First-principles data

## ordered Mg₀.₈Zn₀.₂Te [No. 166]
PET-MAD-S 1.6 (machine-learned potential) results
energy of formation: -0.8 eV per atom

## Ta2WZrSe8 [P-6m2]
vdW-DF3-opt1 results
remark: doubtful: it includes the strain energy of another functional's geometry
energy of formation: -0.8 eV per atom

## CsTaSb2O8 [C2/m]
r2SCAN results
energy of formation: -1.9 eV per atom

## Li₂ZnSi [No. 216]
r2SCAN results
energy of formation: -0.3 eV per atom

## Nb₃Mo₂Al [No. 123]
r2SCAN results
energy of formation: -0.2 eV per atom

## Ba₂AgCuTe₂F₂ [No. 115]
r2SCAN results
energy of formation: -2.2 eV per atom

## Sc₃NiGa₃Ge₂ [No. 189]
r²SCAN+rVV10 results
energy of formation: -0.8 eV per atom

## Mg₂NiO₄ [No. 74]
SCAN results
remark: doubtful: it includes the strain energy of another functional's geometry
energy of formation: -2.2 eV per atom

## Ti₃IrN [No. 221]
PBEsol results
energy of formation: -1.2 eV per atom

## BaAgCuPb₂ [No. 129]
HSE06 results
energy of formation: -0.3 eV per atom

## Y₂WCo₂ [No. 71]
PET-OMat-S (machine-learned potential) results
energy of formation: -0.1 eV per atom

## AgAuGa₂O₄ [No. 5]
r²SCAN+D3(BJ) results
energy of formation: -1.1 eV per atom